DFT results

gaseous Pt(CO)3(NH3), name: amminetricarbonylplatinum
functional: ωB97X-D3(BJ)
Hirshfeld charge of the platinum atom: 0.14 e
stockholder (Hirshfeld) charge on each carbon monoxide ligand: -0.10 e
net Hirshfeld charge on coordinated NH₃: 0.16 e

RuCl(CO)(a) → RuCl(a) + CO(a) on the ruthenium (0001) surface
functional: harmonic transition-state theory on r2SCAN+rVV10//rev-vdW-DF2
remark: the same calculation in rev-vdW-DF2 missed its lab check on barriers
log10(kf/s⁻¹) at 200 °C: 8.3
log10(kf/s⁻¹) at 300 °C: 9.1
log10(kf/s⁻¹) at 400 °C: 9.7
log10 of the reverse rate constant in s⁻¹ at 300 °C, per site at unit coverages: 9.0

gas-phase ligand exchange between MoOCl3 and SiH2I2 to form MoOCl2I and SiH2ClI
functional: CCSD(T)//ωB97X-D3(BJ)
remark: not checked against measurements
ΔHr(T = 298 K): -29.1 kJ mol⁻¹

amorphous SiO2 with 4.1 Si-CH3 per nm², O atom (in a molecule with no bond to the surface; bonded to C; accepting an H bond from O) of intact adsorbed hexafluoroacetylacetone (enol), coverage 0.69 per nm²
functional: HSE06 ΔSCF on r2SCAN+rVV10 geometries
remark: not checked against measurements; one small patch, and a learned potential made the glass; at best metastable, as a reacted form is lower
core-level O 1s binding-energy shift (relative to O bonded to C in gaseous Hhfac): -1.51 eV

wurtzite aluminium nitride in P6_3mc, N(Al) center, net charge 0 e
functional: r²SCAN
mean QTAIM charge q(N) of 3 atoms 2.9 Å from the centre of the defect: -2.39 e
Q_N (Bader, single atom at r = 3.1 Å from the defect centre): -2.31 e
mean QTAIM charge q(Al) of 2 atoms 3.1 Å from the centre of the defect: 2.39 e
mean QTAIM charge q(Al) of 2 atoms 3.2 Å from the centre of the defect: 2.40 e
Q_Al (Bader, single atom at r = 3.9 Å from the defect centre): 2.40 e
mean QTAIM charge q(Al) of 2 atoms 4.0 Å from the centre of the defect: 2.40 e

H-transfer step from adsorbed CHNH to the Rh(111) surface, CHNH* → HCN* + H*
functional: rev-vdW-DF2
stretched N-H bond length in the TS geometry (bond breaking): 1.41 Å
magnitude of the imaginary frequency at the transition state in the rigid-slab approximation: 1203 1/cm
Bader charge on the adsorbate in the transition state (net): -0.36 e
zero-point energy correction to the forward activation energy: -0.24 eV

HfZrO4 (hafnium zirconate) in Pc, Mg(Hf)-v(O) pair, polar orthorhombic phase, Hf and Zr in alternate (001) planes, charge -2, on the O site with 2 Hf at 2.13 to 2.25 Å and 2 Zr at 2.13 to 2.26 Å, atom: Hf with 6 O at 2.06 to 2.21 Å, 2.1 Å from the defect
functional: HSE06 ΔSCF on r2SCAN geometries
remark: such values missed their lab check, which had only other elements; the frozen core may make Hf's shifts 10 to 20% too large
ΔBE(Hf 4f) vs. defect-free bulk: -1.26 eV

surface reaction SiCl3OC(CH3)(CHC(CH3)(O))(ads) → SiCl2OC(CH3)(CHC(CH3)(O))(ads) + Cl(ads) on CsCl-type RuSi(110) with Ru/Si termination
functional: r2SCAN+rVV10//rev-vdW-DF2
remark: not checked against measurements; a lower, chelated state may have been missed
ΔE_rxn (species adsorbed separately): -1.00 eV

gaseous WH6, name: tungsten hexahydride
functional: ωB97X-D3(BJ)
energy of zero-point vibrations: 1.254 eV
ω_min (harmonic): 685 1/cm
largest harmonic wavenumber: 2163 1/cm

4H-SiC (P63mc) with As on 6.25% of the Si sites (3.0×10²¹ cm⁻³), periodic array of neutral dopants, site beside 4 C (quasi-cubic), at the undoped r2SCAN lattice, site symmetry 3m, no spin-orbit coupling
functional: TASK on r2SCAN geometries
remark: the same calculation in HSE06 missed its lab check; another form is close in energy, and other methods may prefer it
theoretical band gap change of the undoped host at the same electron concentration in a jellium background: -0.077 eV
m*_opt (undoped host + jellium, same electron concentration): 0.489 m_e
bare free-carrier plasmon energy of the impurity-free host with the same number of added electrons in jellium: 2.92 eV

TiN(111), with a full layer of O in the places of the next N, and H on one O in three, reaction Mo(CO)6 → Mo(CO)5* + CO, 0.93 nm² cell, gas at 10 Pa
functional: transition-state theory on r2SCAN+rVV10
remark: not checked against measurements
activation energy from the local Arrhenius slope for gaseous product desorption at 250 °C: 0.24 eV
log10(A_des / s⁻¹) for the gaseous product at 250 °C: 14.6
log10 k in s⁻¹ for the product desorption step at 250 °C: 12.2

bare Si(100) in the p(2×2) buckled-dimer reconstruction, C atom (in CH3; bonded to 3 H, and to Si of the surface) of reacted AlMe2Cl (split into CH3AlCl (on Si) and CH3 (on Si)), adsorbate coverage of 0.85 per nm²
functional: PBEsol ΔSCF on r2SCAN+rVV10 geometries
remark: its lab check passed, but had no case like this; other products may be lower
C 1s core-electron binding energy (CEBE) from the adsorbate-free substrate's vacuum level on a scale anchored to one measured line: 288.71 eV

low-density amorphous InGaZnO4 (5.53 g/cm³), O atom (bonded to 1 In, 1 Ga and 1 Zn; 2.77 Å from the defect) at an O vacancy holding one H (charge -1; as H on metal; the missing O was bonded to 3 In and 1 Ga; nearest metals Zn at 1.4 Å, In at 1.8 Å, In at 2.3 Å, Ga at 3.0 Å and Ga at 3.5 Å)
functional: HSE06 on r2SCAN geometries
remark: such values missed their lab check; a learned potential made the glass; metals trap two of the electrons, and in HSE06 such forms are almost never as stable as charge +1; includes a lasting rearrangement of the glass; the sign means little, as η is near 1
oxygen-17 quadrupolar coupling C_Q: -5.34 MHz

the gas-phase dissociation WF6⁺ → WF5⁺ + F
functional: ωB97M-V//ωB97X-D3(BJ)
remark: not checked against measurements
dissociation energy D_0: 0.31 eV

gas-phase reaction CH3CHCHN(CH3)CH3 → CH3CHCHNCH3 + CH3
functional: ωB97M-V//PBE0-D3(BJ) in PySCF
ΔHr(T = 298 K): 276.7 kJ mol⁻¹

a-WO3 surface (4.1 OH nm⁻²) representing the native oxide of tungsten, reaction Ru(tmm)(CO)3 → Ru(tmm)(CO)2* + CO (Ru(tmm)(CO)3 = tricarbonyl(trimethylenemethane)ruthenium) at a full inhibitor layer of trimethoxy(propyl)silane (bound by Si(nPr)(OMe)3 + H* → SiC5H13O2* + CH4O; 2.0 per nm²), less one molecule per cell,, simulation cell cross-section 1.46 nm²
functional: optB88-vdW//r2SCAN+rVV10
remark: not checked against measurements; a structure isn't fully relaxed; one patch of a glass that a learned potential made
reaction energy to the adsorbed products, relative to the separated reactants: 0.66 eV

Sb on the Si site at the (114)[1-10] symmetric tilt grain boundary in C11b MoSi2, on a Si site at a distance of 0.7 Å from the grain boundary plane, 1 solute atom per 0.81 nm² of boundary
functional: r²SCAN
remark: not checked against measurements
E_seg vs. substitutional solute in bulk MoSi2 (E_seg < 0: segregation favored): -0.01 eV

GaH⁺ + Cl + 2e⁻ channel in electron ionization of gaseous GaHCl
functional: B2GP-PLYP-D3(BJ)//ωB97X-D3(BJ)
remark: not checked against measurements
0 K thermochemical threshold energy: 11.29 eV

abstraction reaction In(CH3)3 + H → In(CH2)(CH3)2 + H2 in the gas phase
functional: ωB97X-D3(BJ)
net atomic charge of In in the first product by Hirshfeld partitioning: 0.58 e
length of the new H-H bond in the second product: 0.76 Å
Mayer bond index for the second product's new H-H bond: 1.00

Si4O5N2/Si(001), Si dangling bond (backed by three Si, a centre of the Pb family) near the interface, 0.9 Å into the Si from interface 1, total charge 0, reaction: Si-H + H′2 → Si-H′ + HH′
functional: RPBE
remark: one path at one site in one model; the same calculation in HSE06 missed its lab check
energy barrier from the initial state to the transition state: 1.84 eV
ETS − EFS: 1.82 eV
EFS − EIS: 0.02 eV

SiO2 on Si(001) (model 3), O atom (bonded to 2 Si at 1.62 to 1.63 Å with an angle of 148°; 3.0 Å from the defect's centre; 1.1 Å into the amorphous SiO2 from the interface) at a Si dangling bond (backed by three Si, a model of the Pb1 centre) with added F (charge 0; 0.2 Å into the Si from the interface) in a stack
functional: HSE06 ΔSCF
remark: atoms' shifts narrowly missed their lab check; one small model of the interface
O 1s CLS vs. the same atom with the defect absent: -0.09 eV

tetragonal (P42/nmc) Hf0.5Zr0.5O2 with W on 12.5% of the cation sites and compensating vacancies on 6.25% of the cation sites, stress-free, one quasi-random Zr14Hf12W4O64 cell
functional: LDA
remark: the same calculation in r2SCAN+rVV10 missed its lab check; the tetragonal cell is distorted, and is tetragonal only on average
direction-averaged clamped-strain static permittivity: 28.6
minimum principal static dielectric constant (clamped, constant strain): 25.9
intermediate principal value of the clamped static dielectric tensor: 29.9
highest principal component of the static clamped-strain permittivity: 30.1

gas-phase dissociation RhMe(CO)⁻ → Rh(CO)⁻ + CH3
functional: ωB97M-V//ωB97X-D3(BJ)
remark: not checked against measurements
dissociation energy D_0: 2.67 eV

amorphous In-Ga-Zn-O (In:Ga:Zn = 1:3:2), Zn atom (bonded to 5 O; to 4 O without the defect; 2.76 Å from the defect) at interstitial H (charge -1; as a hydroxyl; nearest metals Zn at 2.4 Å, Zn at 2.5 Å, Ga at 2.5 Å, Zn at 2.8 Å and In at 3.1 Å)
functional: HSE06 on r2SCAN geometries
remark: such values missed their lab check; a learned potential made the glass; metals trap two of the electrons, and in HSE06 such forms are almost never as stable as charge +1; includes a lasting rearrangement of the glass; the sign means little, as η is near 1
⁶⁷Zn quadrupole coupling C_Q (eQV_zz/h): 20.4 MHz

reaction MoH2Cp2* → MoHCp2* + H* on Mo(321)
functional: rev-vdW-DF2
remark: the barrier may be too low, as DFT didn't follow the whole path; it probably has a faster way to split
stretched Mo-H bond length in the TS geometry (bond breaking): 2.17 Å
magnitude of the imaginary frequency at the transition state in the rigid-slab approximation: 456 1/cm
Bader charge on the adsorbate in the transition state (net): -1.66 e
zero-point energy correction to the forward activation energy: -0.11 eV

Ru2Al3 in I4/mmm, v(Al) center
functional: r²SCAN
remark: this method missed its lab check on diffusion in compounds; uses lower magnetic states in which it wasn't relaxed
effective formation energy at 300 °C and exact stoichiometry: 2.34 eV

amorphous In-Ga-Zn-O (In:Ga:Zn = 3:1:2), Zn atom (bonded to 5 O; 3.71 Å from the defect) at an O vacancy holding two H (charge +2; as one H on metal and a hydroxyl; the missing O was bonded to 2 In, 1 Ga and 1 Zn; nearest metals In at 2.0 Å, In at 2.2 Å, Ga at 2.2 Å, Zn at 2.9 Å and Ga at 3.4 Å)
functional: r²SCAN
remark: such values missed their lab check; a learned potential made the glass
⁶⁷Zn quadrupole coupling C_Q (eQV_zz/h): 15.0 MHz
electric field gradient asymmetry parameter: 0.53

rocksalt-structured AlN with 8.33% of its cation sites taken by Ca and 8.33% by Ti, zero stress, one Al40Ca4Ti4N48 special quasirandom structure (SQS)
functional: HSE06 on r2SCAN+rVV10 geometries
remark: the same calculation in r2SCAN+rVV10 missed its lab check
energy difference from the wurtzite phase, E − E_wurtzite: 257.1 meV per formula unit

Si–H bond scission by OH⁻(aq) in the SiGe model cluster Si(GeH3)(SiH3)(OH)–H, 3 additional explicit H₂O, etchant at 1 mol L⁻¹, associative reaction path
functional: ωB97M-V/SMD//B3LYP-D4
remark: this method missed its lab check
ΔE_elec of the reactant complex vs. separated reactants: -77.1 kJ mol⁻¹
Eel(TS1) − Eel(separated reactants) for Si–O bond formation with H transfer: -22.8 kJ mol⁻¹
adduct-intermediate electronic energy measured from the reactants at infinite separation: -72.9 kJ mol⁻¹
electronic energy of the second transition state relative to the separated reactants (Si-H breaks and 2 H transfers): -18.6 kJ/mol
electronic energy change from the isolated reactants to the product complex: -127.2 kJ mol⁻¹

NbCp(CO)4 adsorbed on Si-terminated NbSi2(10-12) precovered with 15.6 Nb per nm², cell cross-section 2.05 nm^2
functional: rev-vdW-DF2
remark: the surface itself rearranges; it may split as it lands
net adsorbate charge (Bader partitioning of the electron density): -4.70 e
adsorption-induced work function change: -0.07 eV
maximum harmonic vibrational wavenumber of the adsorbate: 3159 1/cm

reaction TaH3Cp2* + H* → TaH3(Cp)* + CpH* on Si-terminated TaSi2(10-12)
functional: optB88-vdW//rev-vdW-DF2
remark: this method puts whole depositions too far uphill; the surface itself rearranges
ΔE_rxn (species adsorbed separately): -1.06 eV

gas-phase silylation Ru(C2H5)Cp(CO)2 + SiH4 → Ru(SiH3)Cp(CO)2 + C2H6
functional: ωB97X-D3(BJ)
activation entropy at 298 K and 1 bar relative to the separated reactants on the singlet surface: -142.8 J/(mol K)
ZPE contribution to ΔH‡ relative to the separated reactants on the singlet surface: 0.7 kJ mol⁻¹